First-principles data

crystal & space group & system & method & remark & axial ¹⁸⁷Re hyperfine coupling b (A∥ = a + 2b) [MHz] \\
\hline
carbon & Fd-3m & substitutional Re (ReC), charge +1, spin 1, about Td symmetry, nucleus: Re with 12 C at 1.85 to 2.59 Å, part of the defect and with the most spin & PBEsol on HSE06 geometries & transition-metal guests' couplings missed their lab check; the orbital term is left out, and may be large & 0.00 \\